Calculated properties

amorphous SiO2 with 4.1 OH per nm², MoCl5 adsorbed on a full inhibitor layer of pinacolborane (bound by HBpin + H* → BC6H12O2* + H2; 2.8 per nm²), less one molecule per cell,, 1.45 nm² cell, gas at 10 Pa by transition-state theory on optB88-vdW//r2SCAN+rVV10 (remark: not checked against measurements; one patch of a glass that a learned potential made; the slab has a lower form; with estimated vibrations) -> log10 of the equilibrium fractional coverage by the intact molecule at 400 °C, ignoring reactions -6.2
bare Ru(0001), HfCl4 adsorbed on a full inhibitor layer of bis(dimethylamino)dimethylsilane (bound by SiMe2(NMe2)2 → SiC6H17N2* + ½ H2; 1.9 per nm²), 1.57 nm² cell, gas at 10 Pa by transition-state theory on r2SCAN+rVV10 (remark: not checked against measurements; with estimated vibrations) -> log10 of the equilibrium fractional coverage by the intact molecule at 250 °C, ignoring reactions -5.8
bare W(110), WCl5 adsorbed on a full inhibitor layer of acetic acid (bound by AcOH → C2H3O2* + ½ H2; 7.4 per nm²), 1.48 nm² cell, gas at 10 Pa by transition-state theory on r2SCAN+rVV10 (remark: not checked against measurements; the adsorbed precursor is ionized, so this holds only at about one per cell; with estimated vibrations) -> log10 of the equilibrium fractional coverage by the intact molecule at 400 °C, ignoring reactions -4.1
amorphous Al2O3 with 7.2 OH per nm², MoO2Cl2 adsorbed on a full inhibitor layer of trichloro(propyl)silane (bound by Si(nPr)Cl3 + H* → SiC3H7Cl2* + HCl; 2.7 per nm²), 1.11 nm² cell, gas at 10 Pa by transition-state theory on rev-vdW-DF2//r2SCAN+rVV10 (remark: not checked against measurements; one patch of a glass that a learned potential made; the slab has a lower form; with estimated vibrations) -> log10 of the equilibrium fractional coverage by the intact molecule at 400 °C, ignoring reactions -8.7
amorphous Si<sub>3</sub>N<sub>4</sub> with surface densities of 4.3 NH<sub>2</sub> and 4.3 NH per nm², hexafluoroacetylacetone (enol) adsorbed, 1.16 nm² cell, gas at 10 Pa by transition-state theory on rev-vdW-DF2//r2SCAN+rVV10 (remark: not checked against measurements; one patch of a glass that a learned potential made; the slab has a lower form) -> log10 of the equilibrium fractional coverage by the intact molecule at 250 °C, ignoring reactions -7.9
amorphous HfO<sub>2</sub> with 6.7 OH per 100 Å² of surface, HfCl4 adsorbed on a full inhibitor layer of butanethiol (bound by BuSH + OH* → C4H9S* + H2O; 3.3 per nm²), less one molecule per cell,, 1.19 nm² cell, gas at 10 Pa by transition-state theory on HSE06-D3(BJ)//r2SCAN+rVV10 (remark: not checked against measurements; one patch of a glass that a learned potential made; with estimated vibrations) -> log10 of the equilibrium fractional coverage by the intact molecule at 250 °C, ignoring reactions 0.0
pristine Cu(111), tricarbonyl(trimethylenemethane)ruthenium adsorbed on a full inhibitor layer of butylphosphonic acid (bound by BuPO3H2 → PC4H10O3* + ½ H2; 5.4 per nm²), less one molecule per cell,, 1.48 nm² cell, gas at 10 Pa by transition-state theory on rev-vdW-DF2//r2SCAN+rVV10 (remark: not checked against measurements; the reference layer relaxed to a lower form; with estimated vibrations) -> log10 of the equilibrium fractional coverage by the intact molecule at 250 °C, ignoring reactions -11.2